Simulation summary

When Fe at the Hf position in hafnium(IV) carbide (Fm$\bar{3}$m) (chemical-potential range limited by precipitation of the pure elements or by vacancies forming spontaneously, without other compounds as competing phases) is calculated with PBEsol on r2SCAN geometries (remark: not checked against measurements), the Fe impurity formation energy in the Hf-rich limit, referenced to bulk Fe is 4.15 eV and the Fe impurity formation energy in the C-rich limit, referenced to bulk Fe is 2.93 eV.

We ran optB86b-vdW on r2SCAN geometries on interstitial Pt in TiSi2 (Cmcm) (remark: not checked against measurements) and found that its E$_{sol}$(Pt) vs. bulk Pt is 1.32 eV.

When Ir at the Si position in niobium disilicide (P6$_{2}$22) is calculated with optB86b-vdW on r2SCAN geometries (remark: not checked against measurements), the Ir impurity formation energy, referenced to bulk Ir and bulk Si is 1.31 eV.

When one HCl molecule in GeS$_{2}$ (amorphous) (lowest-energy site in one cell, centered 3.56 Å from the nearest atom of the pristine glass, shortest contact H–S 2.37 Å) is calculated with r2SCAN on r2SCAN+rVV10 geometries (remark: not checked against measurements; a learned potential made the glass; for the intact gas, which may also react with the glass), the incorporation energy relative to the isolated gas species (negative if bound) is -0.23 eV.